Computed values

DFT (PBEsol) gives AlBaO4Pr (space group Cmcm, #63) a calculated density of 6.656 g/cm^3, a mean nearest-neighbour (NN) spacing of 2.096 Å, a lattice constant a of 5.307 Å, a b lattice parameter of 12.98 Å and a c of 5.348 Å. mBEEF gives Ag2Mn (space group C2/m, #12) ((010)-plane biaxial strain: +1.5%) a magnetization M of 0.00 μ_B/atom. DFT (PBEsol) gives WTiO4 (space group I41md) (+1.6% biaxial strain in the (001) plane) (remark: doubtful: the average over energy may be far from the value at the Fermi level itself, and can even change the other way) a near-Fermi-level density of states (DOS, window half-width ≈ 0.4 eV) of 0.497 states/eV per atom. rev-vdW-DF2 predicts that PF3 (space group Ama2) (-1.5% biaxial strain in the (100) plane) has a strain energy of 1.393 meV/atom and an avg. in-plane stress (+ = tension) of -0.305 GPa.